[DFT (r2SCAN)] orthorhombic BaBiO(BO3) (#62), pair of Ba_Bi and Bi_Ba antisite defects, charge: 0: total energy change on exchanging the positions of two nearby atoms = 1.04 eV
[r²SCAN with HSE06 band edges] orthorhombic Ca2Sn (#62), carbon incorporated on the tin sublattice, in the growth that favours it most: charge-state +1 formation energy (E_F at the VB maximum) = 2.73 eV, charge-state 0 formation energy (E_F at the VB maximum) = 2.02 eV
[r²SCAN with HSE06 band edges] rhombohedral Y3ScO6 (#148), scandium-on-yttrium antisite defect (remark: further charges may be stable): zero-phonon transition energy for electron capture by the q = +1 defect = 5.54 eV, d_FC (electron capture, initial charge state +1) = 1.20 eV, mean phonon energy ħω for electron capture at q = +1 = 57 meV, lower-bound Huang-Rhys factor for capture of an electron by the defect with charge +1 = 21.0, classical energy barrier to non-radiative electron capture by the defect in charge state +1 = 3.91 eV, PL peak position for radiative electron capture by the +1 charge state = 4.34 eV
[hybrid DFT (HSE06)] MgV1.25Al0.75O4 (I41/a), random alloy: calculated bandgap energy = 2.94 eV